When phosphorus incorporated on the nitrogen sublattice (site 1 of 2) in CaSiN2 (space group Pna2_1, #33) (1 of 16 replaced) is calculated with BLYP (remark: doubtful: it includes the strain energy of another functional's geometry), the ΔE_sub is 2.70 eV. We ran LDA on phosphorus incorporated on the antimony sublattice (site 1 of 2) in zirconium titanium nickel antimonide Zr2TiNi4Sb4 (space group I-42m, #121) (1 of 12 replaced) (remark: doubtful: it includes the strain energy of another functional's geometry) and found that its ΔE_sub is -0.10 eV. We ran PBEsol on antimony incorporated on the selenium sublattice (site 1 of 2) in beryllium cadmium selenide BeCdSe2 (space group Pna2_1, #33) (1 of 16 replaced) and found that its ΔE_sub is 2.75 eV. When Sn substituting for In in La2Fe2In (space group P4/mbm) (1 in 6) is calculated with r2SCAN, the ΔE_sub is -0.49 eV. When platinum incorporated on the palladium sublattice (next to 10 Pd and 2 V) in intermetallic VPd8 (space group I4/mmm, #139) (1 of 24 replaced) is calculated with r2SCAN+SOC (remark: doubtful: it includes the strain energy of another functional's geometry), the ΔE_sub is -0.23 eV. When manganese incorporated on the titanium sublattice in ordered TiPdIn0.5Ga0.5 (space group P-6m2, #187) (1 of 12 replaced) is calculated with PBEsol (remark: doubtful), the ΔE_sub is 1.20 eV. We ran MS-B86bl on Sc substituting for Sr in SrWO4 (space group C2/c) (1 in 4) (remark: doubtful: it includes the strain energy of another functional's geometry) and found that its ΔE_sub is 2.32 eV. We ran AM05 on niobium incorporated on the tin sublattice in BaB2SnO6 (space group R-3, #148) (1 of 4 replaced) (remark: doubtful: it includes the strain energy of another functional's geometry) and found that its ΔE_sub is -2.55 eV. When sulfur incorporated on the bromine sublattice (next to 2 Ca) in rubidium calcium bromide Rb2CaBr4 (space group C2/m, #12) (1 of 20 replaced) is calculated with r2SCAN, the ΔE_sub is 2.65 eV. When indium incorporated on the cadmium sublattice (site 5 of 6) in ordered CdS0.5Se0.5 (space group Pmm2, #25) (1 of 16 replaced) is calculated with HSE06 (remark: doubtful: the k-mesh, or the interpolation on it, may be too coarse), the ΔE_sub is 1.05 eV. When gallium incorporated on the tin sublattice (site 2 of 2) in SnSi2Ge3 (space group Pmm2, #25) (1 of 8 replaced) is calculated with r2SCAN, the ΔE_sub is -0.20 eV. When bismuth incorporated on the antimony sublattice in calcium palladium antimonide Ca2Pd6Sb3 (space group P31m, #157) (1 of 9 replaced) is calculated with PET-OMAD-S (machine-learned potential), the ΔE_sub is 0.76 eV.